Simulation summary

Compound & Space group & Case & Method & Result \\
\hline
tetragonal Ba$_{2}$EuZn$_{2}$ & I4/mmm & (001) facet & RPBE & adsorption energy of N by RPBE -0.28 eV \\
monoclinic BiCaMn$_{6}$NaO$_{16}$Pb & Pm & - & r²SCAN+U+rVV10 & bulk modulus 110 GPa \\
monoclinic BaCu$_{7}$HgIn$_{7}$O$_{16}$ & C2/m & - & hybrid DFT (HSE06) & density 6.57 g/cm³; energy above competing phases 53 meV/atom \\
cubic Pt$_{3}$Ta & Pm$\bar{3}$m & - & DFT (r2SCAN) & density 20.32 g/cm³; cohesive energy 6.82 eV/atom; states at Fermi level 1.307 per eV per atom \\